Computed values

Within r2SCAN, cubic RuFeVSi (space group F$\bar{4}$3m, no. 216) is found to have a minimum iron–silicon bond distance d$_{min}$ of 2.51 Å, a minimum vanadium–iron bond distance d$_{min}$ of 2.51 Å and a minimum vanadium–ruthenium bond distance d$_{min}$ of 2.51 Å.

Within r2SCAN, rhombohedral SnPd$_4$Mn$_2$Sb (space group R$\bar{3}$m, no. 166) is found to have a minimum manganese–palladium bond distance d$_{min}$ of 2.75 Å, a minimum palladium–tin bond distance d$_{min}$ of 2.77 Å and a minimum palladium–antimony bond distance d$_{min}$ of 2.78 Å.

Within r2SCAN, tetragonal Pt$_9$HfMg$_2$ (space group P4/mmm, no. 123) is found to have a minimum magnesium–platinum bond distance d$_{min}$ of 2.76 Å, a NN Pt–Pt separation of 2.78 Å and a minimum hafnium–platinum bond distance d$_{min}$ of 2.80 Å.

Pd2SnBi (space group Pbcm) was studied in r2SCAN, where its minimum palladium–tin bond distance d$_{min}$ equals 2.72 Å and its minimum palladium–bismuth bond distance d$_{min}$ equals 2.82 Å.

Within r2SCAN, monoclinic ZnIrNi$_3$ (space group P2$_1$/c, no. 14) is found to have a minimum nickel–iridium bond distance d$_{min}$ of 2.49 Å and a minimum nickel–zinc bond distance d$_{min}$ of 2.51 Å.

orthorhombic Mn$_5$V$_3$ (space group Cmmm, no. 65) was studied in r2SCAN, where its minimum vanadium–manganese bond distance d$_{min}$ equals 2.58 Å and its NN Mn–Mn separation equals 2.62 Å.

orthorhombic Rh$_3$Ru$_2$FeTi$_2$B$_2$ (space group Pbam, no. 55) was studied in r2SCAN, where its minimum ruthenium–boron bond distance d$_{min}$ equals 2.13 Å, its minimum rhodium–boron bond distance d$_{min}$ equals 2.16 Å, its minimum titanium–boron bond distance d$_{min}$ equals 2.53 Å and its minimum iron–rhodium bond distance d$_{min}$ equals 2.54 Å.

monoclinic SnLa$_4$SbS$_2$ (space group P2/m, no. 10) was studied in r2SCAN+rVV10, where its minimum lanthanum–sulfur bond distance d$_{min}$ equals 3.04 Å, its minimum lanthanum–tin bond distance d$_{min}$ equals 3.17 Å and its minimum lanthanum–antimony bond distance d$_{min}$ equals 3.19 Å.

Within r2SCAN, Ti5TaRh6 (space group Immm) is found to have a minimum titanium–rhodium bond distance d$_{min}$ of 2.57 Å and a minimum titanium–tantalum bond distance d$_{min}$ of 2.74 Å.

Within r2SCAN, La2RhZnIn (space group P21/m) is found to have a minimum rhodium–zinc bond distance d$_{min}$ of 2.55 Å, a minimum zinc–indium bond distance d$_{min}$ of 2.74 Å and a minimum lanthanum–rhodium bond distance d$_{min}$ of 2.76 Å.

Within r2SCAN, Y3Pd7Ag2 (space group R-3m) is found to have a NN Pd–Pd separation of 2.66 Å, a minimum palladium–silver bond distance d$_{min}$ of 2.76 Å, a minimum yttrium–palladium bond distance d$_{min}$ of 3.04 Å and a minimum yttrium–silver bond distance d$_{min}$ of 3.12 Å.

Within r2SCAN+U, RaCo2(PO4)2 (space group R-3) is found to have a minimum phosphorus–oxygen bond distance d$_{min}$ of 1.52 Å, a minimum cobalt–oxygen bond distance d$_{min}$ of 2.08 Å and a minimum radium–oxygen bond distance d$_{min}$ of 2.91 Å.

tetragonal PtIrCaSi$_2$ (space group I$\bar{4}$m2, no. 119) was studied in r2SCAN, where its minimum iridium–silicon bond distance d$_{min}$ equals 2.42 Å, its minimum platinum–silicon bond distance d$_{min}$ equals 2.42 Å and its minimum calcium–silicon bond distance d$_{min}$ equals 3.12 Å.

Sc6MnP2 (space group P-62m) was studied in r2SCAN, where its minimum scandium–manganese bond distance d$_{min}$ equals 2.68 Å and its minimum scandium–phosphorus bond distance d$_{min}$ equals 2.73 Å.

trigonal NpMnKCl$_6$ (space group P$\bar{3}$1c, no. 163) was studied in r2SCAN+U, where its minimum manganese–chlorine bond distance d$_{min}$ equals 2.56 Å, its minimum neptunium–chlorine bond distance d$_{min}$ equals 2.77 Å and its minimum potassium–chlorine bond distance d$_{min}$ equals 3.15 Å.

triclinic C$_{14}$H$_6$Ag$_2$N$_2$O$_{10}$U (space group P$\bar{1}$, no. 2) was studied in r2SCAN+rVV10, where its minimum carbon–hydrogen bond distance d$_{min}$ equals 1.08 Å, its minimum carbon–oxygen bond distance d$_{min}$ equals 1.23 Å, its minimum carbon–nitrogen bond distance d$_{min}$ equals 1.33 Å, its minimum uranium–oxygen bond distance d$_{min}$ equals 1.77 Å and its minimum silver–oxygen bond distance d$_{min}$ equals 2.22 Å.

Within r2SCAN, Y2Cu3Zn2 (space group C2/m) is found to have a minimum copper–zinc bond distance d$_{min}$ of 2.49 Å, a NN Cu–Cu separation of 2.54 Å and a minimum yttrium–zinc bond distance d$_{min}$ of 2.90 Å.

rhombohedral Pu$_3$PbRb$_3$Se$_8$ (space group R$\bar{3}$m, no. 166) was studied in r2SCAN+rVV10, where its minimum plutonium–selenium bond distance d$_{min}$ equals 2.85 Å, its minimum lead–selenium bond distance d$_{min}$ equals 3.05 Å and its minimum rubidium–selenium bond distance d$_{min}$ equals 3.42 Å.

Within r2SCAN+rVV10, In2SnS5 (space group P1) is found to have a minimum tin–sulfur bond distance d$_{min}$ of 2.35 Å and a minimum indium–sulfur bond distance d$_{min}$ of 2.37 Å.

Within r2SCAN+rVV10, triclinic C$_{11}$H$_{10}$BF$_2$IN$_2$ (space group P$\bar{1}$, no. 2) is found to have a minimum carbon–hydrogen bond distance d$_{min}$ of 1.08 Å, a minimum carbon–nitrogen bond distance d$_{min}$ of 1.35 Å, a NN C–C separation of 1.37 Å, a minimum boron–fluorine bond distance d$_{min}$ of 1.39 Å and a minimum carbon–iodine bond distance d$_{min}$ of 2.07 Å.

Within r2SCAN, cubic Mn$_2$WHf (space group Fm$\bar{3}$m, no. 225) is found to have a minimum hafnium–manganese bond distance d$_{min}$ of 2.64 Å and a minimum tungsten–manganese bond distance d$_{min}$ of 2.64 Å.

Ba2SiSe4 (space group P21/c) was studied in r2SCAN+rVV10, where its minimum silicon–selenium bond distance d$_{min}$ equals 2.27 Å and its minimum barium–selenium bond distance d$_{min}$ equals 3.18 Å.

Tl2Ba2USe6 (space group C2/m) was studied in r2SCAN+rVV10, where its minimum uranium–selenium bond distance d$_{min}$ equals 2.69 Å, its minimum thallium–selenium bond distance d$_{min}$ equals 3.13 Å and its minimum barium–selenium bond distance d$_{min}$ equals 3.23 Å.

Within r2SCAN, monoclinic PaBa$_2$Rb$_3$O$_6$ (space group C2/m, no. 12) is found to have a minimum protactinium–oxygen bond distance d$_{min}$ of 2.21 Å, a minimum barium–oxygen bond distance d$_{min}$ of 2.71 Å and a minimum rubidium–oxygen bond distance d$_{min}$ of 2.88 Å.